Calculations on Al(CH$_{3}$)$_{3}$Cl* dissociation into Al(CH$_{3}$)$_{2}$Cl* and CH$_{3}$* on Ru(0001) with rev-vdW-DF2 (remark: this method puts whole depositions too far uphill; a bond is so stretched that an adsorbate may be little more than its pieces) yield a reaction energy with each species adsorbed separately of 0.12 eV.